First-principles data

r²SCAN+rVV10 run on alpha-cristobalite SiO₂ (101) surface, single silanol coverage 4.9 /nm², reaction O-Ni(C5H5)* + H2O + H2O → O-Ni(OH)* + CpH + H2O (co-reactant's ligand exchange; following O-H* + NiCp2 → O-Ni(C5H5)* + CpH; the grafted Ni is bonded to one O of the surface), slab model with a 1.63 nm² lateral cell finished: TS distance between the H and O atoms that become bonded = 1.01 Å, TS distance between the H and C atoms that become bonded = 1.44 Å, TS distance between the Ni and O atoms that become bonded = 1.87 Å, transition-state interatomic distance of the O–H bond broken in the reaction, smaller of two values = 1.25 Å, transition-state interatomic distance of the O–H bond broken in the reaction, larger of two values = 1.65 Å, TS bond length r(Ni–C), shortest of 5 bonds broken in the reaction = 2.01 Å